Simulation summary

Q: What does SCAN+rVV10 give for D019 Mg3Y [P63/mmc]?
A: The density of states within about 0.2 eV of the Fermi energy is 0.778 states/eV per atom.

Task: estimate the r2SCAN meta-GGA result for SrZrP2O8 [C2/m].
Answer: average P-site bond length (4 nearest neighbors) 1.538 angstrom